Relaxed structures from a DFT study of S on Si's site at the Frank partial of interstitial type in Si (Fd-3m)

They can include metastable forms and reference structures, such as a clean host or a free molecule. Learned potentials proposed many of the starting structures, and made any amorphous part.

The defect in the dipole's cell (SSi623), relaxed in r2SCAN:
624
Lattice="20.0514 -20.3168 -0.0005 20.2121 20.3168 -0.0013 0 0 15.3992" pbc="T T T"
Si 25.362 -12.377 0.014
Si 25.382 -10.029 0.046
Si 18.649 -9.762 0.015
Si 14.114 -9.176 0.005
Si 20.899 -9.005 0.032
Si 14.135 -6.781 0.04
Si 32.264 -3.814 0.018
Si 23.326 5.911 0.049
Si 25.562 6.782 0.024
Si 18.796 9.022 0.031
Si 21.045 9.771 0.01
Si 14.319 10.065 0.049
Si 14.335 12.41 0.016
Si 27.666 -9.489 0.085
Si 27.67 -7.098 0.092
Si 20.931 -6.652 0.065
Si 29.927 -6.485 0.092
Si 23.214 -5.954 0.079
Si 16.368 -5.903 0.061
Si 29.942 -4.06 0.11
Si 23.27 -3.577 0.107
Si 16.383 -3.521 0.108
Si 25.566 -2.856 0.121
Si 11.8 -2.815 0.116
Si 18.662 -2.739 0.112
Si 21.035 2.751 0.106
Si 27.884 2.841 0.095
Si 23.314 3.531 0.09
Si 16.448 3.606 0.125
Si 16.491 5.983 0.088
Si 9.775 6.571 0.122
Si 18.771 6.671 0.065
Si 12.038 7.154 0.107
Si 12.034 9.539 0.087
Si 18.714 -0.366 0.173
Si 25.625 -0.438 0.186
S 31.166 0.008 0.164
Si 20.991 0.378 0.162
Si 14.162 2.897 0.156
Si 9.756 4.172 0.17
Si 27.923 0.357 0.274
Si 14.173 0.474 0.269
Si 11.913 -0.294 0.421
Si 8.305 -1.339 1.477
Si 6.018 -1.137 1.605
Si 5.954 1.125 1.662
Si 3.845 1.959 1.747
Si 37.788 1.977 1.744
Si 22.09 18.352 1.74
Si 19.731 -19.144 1.758
Si 17.553 -15.998 1.847
Si 6.39 -4.773 1.84
Si 8.507 -3.637 1.839
Si 35.961 -1.98 1.808
Si 33.89 -1.108 1.829
Si 33.958 1.149 1.766
Si 31.723 1.346 1.818
Si 31.215 3.625 1.839
Si 33.319 4.769 1.849
Si 22.134 16.01 1.838
Si 19.942 19.16 1.764
Si 24.118 -16.057 1.873
Si 19.75 -15.204 1.862
Si 13.087 -13.22 1.878
Si 26.443 -13.242 1.938
Si 19.753 -12.871 1.9
Si 15.268 -12.238 1.894
Si 21.989 -12.139 1.917
Si 15.275 -9.88 1.926
Si 10.809 -9.587 1.891
Si 17.504 -9.019 1.944
Si 10.857 -7.205 1.887
Si 33.347 -4.727 1.916
Si 35.648 -4.265 1.888
Si 6.362 4.747 1.897
Si 28.842 7.192 1.881
Si 22.194 9.031 1.936
Si 28.89 9.575 1.885
Si 24.423 9.886 1.915
Si 17.706 12.157 1.916
Si 24.433 12.243 1.883
Si 19.941 12.884 1.895
Si 26.617 13.217 1.863
Si 13.259 13.265 1.945
Si 19.941 15.215 1.858
Si 28.741 -10.422 2.014
Si 22.015 -9.802 1.954
Si 24.291 -9.167 1.973
Si 31 -7.456 2.008
Si 24.319 -6.801 2.002
Si 17.523 -6.656 1.98
Si 26.6 -6.173 2.022
Si 12.977 -6.039 1.967
Si 19.787 -5.877 1.993
Si 26.647 -3.76 2.048
Si 12.968 -3.599 2.03
Si 19.824 -3.513 2.028
Si 22.117 -2.78 2.035
Si 15.228 -2.738 2.039
Si 24.47 2.754 2.021
Si 19.881 3.53 2.027
Si 26.722 3.617 2.012
Si 19.913 5.894 1.991
Si 26.714 6.048 1.957
Si 13.103 6.215 2.034
Si 22.175 6.669 1.97
Si 15.384 6.832 2.009
Si 8.694 7.512 2.03
Si 15.407 9.196 1.976
Si 17.683 9.821 1.952
Si 10.953 10.472 2.009
Si 28.924 -3.093 2.091
Si 22.166 -0.404 2.075
Si 17.571 0.422 2.104
Si 24.452 0.357 2.097
Si 17.593 2.799 2.051
Si 10.788 3.161 2.13
Si 13.066 3.805 2.071
Si 15.304 -0.341 2.164
Si 28.87 -0.642 2.339
Si 10.872 0.722 2.422
Si 8.823 -0.066 3.341
Si 30.874 0.051 3.476
Si 5.04 -1.929 3.552
Si 7.145 1.597 3.587
Si 20.754 -18.342 3.692
Si 32.567 -1.594 3.659
Si 2.885 -1.158 3.658
Si 36.912 -1.145 3.732
Si 2.842 1.156 3.67
Si 36.917 1.169 3.728
Si 34.797 1.978 3.71
Si 18.984 18.348 3.721
Si 20.829 -15.999 3.784
Si 23.046 -15.26 3.801
Si 16.481 -15.216 3.785
Si 16.441 -12.898 3.818
Si 23.078 -12.945 3.84
Si 18.651 -12.092 3.831
Si 11.956 -10.243 3.818
Si 9.709 -6.548 3.802
Si 5.187 -4.22 3.757
Si 9.729 -4.156 3.787
Si 32.266 -3.879 3.836
Si 7.441 3.884 3.819
Si 29.976 4.145 3.782
Si 34.525 4.256 3.781
Si 29.99 6.54 3.798
Si 32.124 7.708 3.801
Si 25.577 9.18 3.845
Si 27.742 10.239 3.81
Si 21.053 12.112 3.823
Si 27.787 12.605 3.792
Si 23.265 12.92 3.804
Si 16.623 12.952 3.847
Si 23.231 15.241 3.767
Si 16.661 15.262 3.815
Si 18.877 16.007 3.788
Si 25.357 -12.384 3.864
Si 25.374 -10.04 3.896
Si 18.654 -9.753 3.866
Si 27.658 -9.506 3.936
Si 14.117 -9.171 3.853
Si 20.902 -9.003 3.882
Si 27.657 -7.122 3.944
Si 14.136 -6.778 3.889
Si 20.927 -6.653 3.915
Si 23.206 -5.962 3.93
Si 16.37 -5.901 3.909
Si 27.893 2.829 3.941
Si 23.31 3.532 3.939
Si 23.324 5.913 3.898
Si 16.491 5.982 3.936
Si 18.77 6.671 3.913
Si 25.557 6.79 3.877
Si 18.796 9.022 3.879
Si 12.034 9.54 3.932
Si 21.045 9.771 3.858
Si 14.321 10.059 3.9
Si 14.341 12.401 3.87
Si 29.92 -6.535 3.952
Si 29.944 -4.135 3.983
Si 23.251 -3.586 3.961
Si 16.385 -3.519 3.955
Si 25.537 -2.874 3.98
Si 11.799 -2.816 3.965
Si 18.665 -2.737 3.957
Si 18.722 -0.365 4.013
Si 21.005 0.379 3.996
Si 21.034 2.752 3.954
Si 14.16 2.897 4.004
Si 16.447 3.606 3.972
Si 9.754 4.171 4.02
Si 9.773 6.57 3.97
Si 12.036 7.154 3.954
Si 25.532 -0.453 4.076
Si 14.171 0.474 4.115
Si 27.791 0.316 4.199
Si 11.912 -0.295 4.269
Si 8.3 -1.34 5.327
Si 31.418 1.355 5.387
Si 6.011 -1.137 5.458
Si 5.94 1.125 5.518
Si 33.702 1.146 5.523
Si 19.803 -19.148 5.646
Si 35.87 -1.952 5.631
Si 33.764 -1.115 5.574
Si 3.826 1.955 5.608
Si 22.118 18.346 5.606
Si 19.979 19.159 5.64
Si 24.113 -16.061 5.725
Si 17.571 -15.99 5.708
Si 19.762 -15.198 5.718
Si 13.08 -13.207 5.728
Si 15.265 -12.233 5.746
Si 10.81 -9.584 5.742
Si 10.857 -7.203 5.736
Si 6.39 -4.774 5.692
Si 35.636 -4.251 5.731
Si 8.506 -3.638 5.689
Si 37.885 1.987 5.654
Si 31.191 3.652 5.696
Si 6.357 4.743 5.747
Si 33.308 4.786 5.709
Si 28.839 7.202 5.731
Si 28.888 9.581 5.735
Si 24.431 12.248 5.734
Si 19.946 12.88 5.749
Si 26.618 13.215 5.716
Si 19.949 15.211 5.715
Si 22.143 16.005 5.693
Si 26.438 -13.247 5.789
Si 19.759 -12.868 5.754
Si 21.992 -12.139 5.77
Si 15.273 -9.876 5.777
Si 22.012 -9.804 5.805
Si 24.287 -9.176 5.824
Si 17.502 -9.019 5.794
Si 17.519 -6.657 5.831
Si 12.979 -6.037 5.817
Si 19.781 -5.88 5.844
Si 33.341 -4.739 5.76
Si 19.91 5.896 5.841
Si 26.713 6.048 5.803
Si 22.172 6.672 5.819
Si 22.192 9.033 5.786
Si 15.409 9.191 5.827
Si 17.685 9.816 5.805
Si 24.42 9.892 5.766
Si 17.712 12.15 5.772
Si 13.255 13.255 5.794
Si 28.738 -10.432 5.865
Si 30.999 -7.482 5.865
Si 24.309 -6.812 5.852
Si 26.588 -6.193 5.872
Si 26.626 -3.785 5.897
Si 12.969 -3.599 5.879
Si 19.813 -3.517 5.88
Si 28.905 -3.141 5.942
Si 22.101 -2.784 5.888
Si 15.229 -2.738 5.888
Si 22.123 -0.408 5.936
Si 17.571 0.423 5.946
Si 17.589 2.8 5.899
Si 24.461 2.752 5.869
Si 19.875 3.531 5.874
Si 26.721 3.613 5.853
Si 13.067 3.806 5.92
Si 13.103 6.215 5.883
Si 15.385 6.828 5.859
Si 8.691 7.504 5.881
Si 10.952 10.454 5.863
Si 15.304 -0.341 6.009
Si 24.387 0.356 5.971
Si 10.789 3.161 5.979
Si 28.816 -0.701 6.208
Si 10.876 0.72 6.27
Si 8.828 -0.067 7.188
Si 30.854 0.057 7.193
Si 5.048 -1.93 7.413
Si 7.152 1.597 7.431
Si 32.538 -1.593 7.467
Si 2.895 -1.159 7.526
Si 36.825 1.168 7.535
Si 34.676 1.941 7.461
Si 20.76 -18.343 7.592
Si 20.829 -16 7.643
Si 16.466 -15.229 7.636
Si 5.189 -4.221 7.611
Si 9.731 -4.157 7.637
Si 36.86 -1.145 7.553
Si 2.847 1.155 7.551
Si 29.955 4.166 7.632
Si 34.51 4.23 7.625
Si 27.789 12.601 7.645
Si 23.232 15.24 7.625
Si 18.87 16.01 7.633
Si 18.944 18.352 7.557
Si 23.046 -15.261 7.655
Si 16.43 -12.908 7.668
Si 23.076 -12.947 7.694
Si 25.355 -12.388 7.716
Si 18.642 -12.1 7.682
Si 11.954 -10.24 7.671
Si 25.37 -10.045 7.748
Si 18.648 -9.759 7.717
Si 14.115 -9.171 7.706
Si 20.896 -9.009 7.733
Si 14.134 -6.778 7.74
Si 9.71 -6.55 7.653
Si 32.249 -3.88 7.673
Si 7.442 3.884 7.668
Si 23.32 5.916 7.746
Si 29.983 6.553 7.65
Si 25.554 6.794 7.721
Si 32.119 7.713 7.654
Si 18.797 9.021 7.734
Si 25.577 9.182 7.692
Si 21.046 9.77 7.712
Si 27.745 10.234 7.666
Si 21.053 12.111 7.678
Si 14.34 12.396 7.718
Si 23.266 12.919 7.659
Si 16.619 12.956 7.692
Si 16.655 15.269 7.657
Si 27.655 -9.514 7.786
Si 27.651 -7.133 7.795
Si 20.92 -6.658 7.766
Si 29.915 -6.552 7.804
Si 23.198 -5.969 7.78
Si 16.368 -5.902 7.76
Si 29.932 -4.157 7.835
Si 23.239 -3.593 7.811
Si 16.381 -3.521 7.807
Si 25.524 -2.884 7.828
Si 11.802 -2.816 7.815
Si 18.658 -2.739 7.81
Si 20.967 0.38 7.849
Si 21.023 2.752 7.801
Si 27.881 2.829 7.785
Si 23.298 3.537 7.783
Si 16.448 3.606 7.825
Si 16.491 5.983 7.789
Si 9.774 6.568 7.821
Si 18.77 6.67 7.766
Si 12.037 7.15 7.806
Si 12.035 9.533 7.786
Si 14.322 10.055 7.75
Si 25.502 -0.461 7.92
Si 18.699 -0.366 7.865
Si 14.162 2.898 7.855
Si 9.755 4.17 7.87
Si 27.759 0.306 8.04
Si 14.177 0.474 7.965
Si 11.916 -0.295 8.118
Si 31.395 1.346 9.127
Si 8.314 -1.34 9.179
Si 6.028 -1.137 9.311
Si 33.672 1.141 9.344
Si 33.736 -1.118 9.392
Si 5.967 1.125 9.37
Si 19.701 -19.146 9.501
Si 6.394 -4.776 9.544
Si 8.51 -3.639 9.54
Si 35.846 -1.947 9.47
Si 3.86 1.959 9.462
Si 37.747 1.97 9.51
Si 31.179 3.63 9.527
Si 22.133 16.009 9.543
Si 22.085 18.352 9.455
Si 19.935 19.16 9.484
Si 24.12 -16.057 9.577
Si 17.544 -16.004 9.561
Si 19.743 -15.209 9.57
Si 13.076 -13.223 9.575
Si 26.442 -13.245 9.64
Si 19.745 -12.878 9.606
Si 15.258 -12.241 9.596
Si 21.981 -12.147 9.621
Si 15.27 -9.883 9.628
Si 10.808 -9.588 9.597
Si 17.498 -9.023 9.646
Si 10.857 -7.207 9.59
Si 33.339 -4.74 9.594
Si 35.631 -4.247 9.574
Si 6.363 4.745 9.598
Si 33.296 4.767 9.555
Si 26.706 6.054 9.646
Si 28.842 7.188 9.595
Si 22.194 9.031 9.638
Si 28.889 9.571 9.594
Si 24.423 9.886 9.618
Si 17.705 12.157 9.623
Si 24.434 12.243 9.586
Si 19.94 12.885 9.6
Si 26.62 13.214 9.567
Si 13.254 13.255 9.639
Si 19.939 15.216 9.565
Si 28.739 -10.43 9.717
Si 22.005 -9.812 9.656
Si 24.28 -9.183 9.674
Si 30.999 -7.482 9.718
Si 24.3 -6.821 9.703
Si 17.517 -6.661 9.682
Si 26.579 -6.203 9.722
Si 12.977 -6.039 9.67
Si 19.779 -5.884 9.695
Si 26.61 -3.8 9.743
Si 12.968 -3.6 9.731
Si 19.81 -3.52 9.731
Si 22.096 -2.787 9.739
Si 15.228 -2.738 9.74
Si 24.444 2.754 9.71
Si 19.877 3.53 9.728
Si 26.696 3.626 9.685
Si 19.912 5.893 9.693
Si 13.104 6.215 9.735
Si 22.174 6.67 9.672
Si 15.385 6.833 9.712
Si 8.693 7.506 9.732
Si 15.407 9.198 9.682
Si 17.683 9.822 9.656
Si 10.953 10.455 9.714
Si 28.882 -3.154 9.779
Si 22.095 -0.41 9.777
Si 17.569 0.422 9.805
Si 24.343 0.358 9.799
Si 17.59 2.799 9.752
Si 10.791 3.162 9.83
Si 13.069 3.806 9.772
Si 15.303 -0.341 9.865
Si 28.769 -0.719 10.009
Si 10.882 0.722 10.121
Si 30.816 0.038 10.916
Si 8.837 -0.069 11.041
Si 5.045 -1.93 11.254
Si 32.492 -1.602 11.273
Si 7.165 1.598 11.288
Si 20.757 -18.343 11.403
Si 2.891 -1.158 11.362
Si 36.817 -1.143 11.408
Si 2.845 1.155 11.378
Si 36.686 1.165 11.423
Si 34.48 1.888 11.383
Si 18.912 18.36 11.411
Si 20.83 -16.001 11.487
Si 16.435 -15.252 11.488
Si 23.046 -15.259 11.503
Si 16.413 -12.927 11.521
Si 23.078 -12.945 11.542
Si 18.629 -12.111 11.533
Si 11.957 -10.252 11.522
Si 9.709 -6.549 11.504
Si 5.188 -4.221 11.458
Si 9.731 -4.157 11.488
Si 32.251 -3.885 11.505
Si 7.446 3.886 11.52
Si 29.952 4.098 11.483
Si 34.471 4.194 11.485
Si 30.001 6.508 11.506
Si 32.118 7.696 11.503
Si 25.579 9.176 11.546
Si 27.744 10.234 11.519
Si 21.052 12.111 11.525
Si 27.789 12.6 11.497
Si 23.266 12.919 11.507
Si 16.613 12.966 11.545
Si 23.23 15.24 11.47
Si 16.641 15.28 11.509
Si 18.857 16.016 11.485
Si 25.357 -12.385 11.566
Si 25.374 -10.04 11.598
Si 18.642 -9.768 11.568
Si 27.657 -9.507 11.638
Si 14.113 -9.177 11.556
Si 20.892 -9.013 11.584
Si 27.655 -7.124 11.646
Si 14.134 -6.782 11.591
Si 20.919 -6.662 11.617
Si 23.198 -5.969 11.631
Si 16.367 -5.903 11.611
Si 27.847 2.821 11.597
Si 23.306 3.533 11.64
Si 23.324 5.912 11.6
Si 16.491 5.983 11.638
Si 18.771 6.67 11.616
Si 25.559 6.786 11.577
Si 18.797 9.021 11.581
Si 12.035 9.539 11.639
Si 21.045 9.771 11.561
Si 14.319 10.07 11.605
Si 14.332 12.417 11.576
Si 29.916 -6.538 11.653
Si 29.937 -4.139 11.677
Si 23.24 -3.596 11.662
Si 16.382 -3.522 11.658
Si 25.523 -2.882 11.674
Si 11.801 -2.816 11.666
Si 18.66 -2.739 11.662
Si 25.444 -0.468 11.733
Si 18.709 -0.366 11.723
Si 20.984 0.378 11.713
Si 21.03 2.751 11.656
Si 14.162 2.897 11.706
Si 16.448 3.606 11.675
Si 9.758 4.173 11.721
Si 9.776 6.571 11.672
Si 12.039 7.154 11.657
Si 27.651 0.332 11.788
Si 14.176 0.474 11.819
Si 11.916 -0.295 11.971
Si 8.308 -1.341 13.027
Si 30.905 1.019 13.091
Si 6.02 -1.137 13.156
Si 33.656 -1.101 13.226
Si 5.957 1.125 13.213
Si 19.736 -19.148 13.317
Si 35.787 -1.923 13.327
Si 33.322 1.129 13.258
Si 3.847 1.958 13.3
Si 37.794 1.97 13.303
Si 22.095 18.349 13.293
Si 19.949 19.159 13.317
Si 24.119 -16.058 13.424
Si 17.555 -16.004 13.399
Si 19.751 -15.203 13.414
Si 15.233 -12.27 13.445
Si 10.809 -9.59 13.444
Si 10.857 -7.208 13.438
Si 6.391 -4.773 13.392
Si 35.615 -4.231 13.428
Si 8.508 -3.639 13.389
Si 31.08 3.423 13.396
Si 6.363 4.747 13.447
Si 33.224 4.684 13.403
Si 33.256 7.037 13.426
Si 28.852 7.178 13.437
Si 28.893 9.564 13.441
Si 24.432 12.244 13.435
Si 19.941 12.885 13.446
Si 26.617 13.217 13.415
Si 19.939 15.217 13.409
Si 22.134 16.007 13.389
Si 26.443 -13.243 13.489
Si 19.754 -12.871 13.451
Si 21.991 -12.134 13.469
Si 15.261 -9.902 13.477
Si 22.02 -9.796 13.504
Si 24.299 -9.156 13.523
Si 17.491 -9.032 13.495
Si 17.515 -6.666 13.532
Si 12.977 -6.039 13.519
Si 19.779 -5.885 13.545
Si 33.32 -4.693 13.466
Si 26.725 3.603 13.544
Si 19.912 5.894 13.543
Si 26.719 6.038 13.501
Si 22.175 6.669 13.522
Si 22.193 9.031 13.487
Si 15.407 9.196 13.527
Si 17.683 9.82 13.503
Si 24.422 9.887 13.467
Si 17.706 12.155 13.467
Si 13.245 13.29 13.501
Si 28.74 -10.425 13.566
Si 30.996 -7.467 13.568
Si 24.333 -6.785 13.551
Si 26.62 -6.143 13.568
Si 26.691 -3.713 13.586
Si 12.968 -3.6 13.581
Si 19.814 -3.52 13.582
Si 28.98 -2.983 13.586
Si 22.104 -2.785 13.592
Si 15.228 -2.738 13.59
Si 22.131 -0.408 13.644
Si 28.938 -0.426 13.649
Si 24.465 2.749 13.567
Si 17.592 2.799 13.602
Si 19.88 3.53 13.579
Si 13.068 3.806 13.622
Si 13.104 6.215 13.585
Si 15.385 6.832 13.56
Si 8.694 7.51 13.581
Si 10.953 10.465 13.566
Si 15.304 -0.341 13.716
Si 17.571 0.422 13.657
Si 24.401 0.353 13.675
Si 10.79 3.162 13.68
Si 10.878 0.722 13.971
Si 8.83 -0.067 14.889
Si 5.042 -1.928 15.102
Si 7.157 1.598 15.132
Si 34.573 1.9 15.102
Si 20.755 -18.341 15.243
Si 2.888 -1.157 15.207
Si 36.838 -1.142 15.236
Si 2.843 1.156 15.223
Si 36.758 1.169 15.201
Si 18.928 18.357 15.239
Si 20.831 -15.998 15.333
Si 16.448 -15.248 15.324
Si 5.186 -4.219 15.307
Si 9.73 -4.157 15.337
Si 32.725 -1.536 15.304
Si 29.961 4.11 15.338
Si 34.489 4.196 15.303
Si 27.788 12.602 15.343
Si 23.229 15.241 15.318
Si 16.647 15.274 15.347
Si 18.863 16.014 15.33
Si 23.048 -15.256 15.35
Si 16.421 -12.923 15.361
Si 23.082 -12.941 15.39
Si 18.636 -12.105 15.378
Si 11.957 -10.251 15.369
Si 9.709 -6.549 15.352
Si 7.444 3.885 15.368
Si 30.001 6.514 15.357
Si 32.121 7.697 15.355
Si 25.58 9.174 15.393
Si 27.744 10.235 15.361
Si 21.052 12.111 15.373
Si 23.265 12.919 15.356
Si 16.616 12.961 15.387
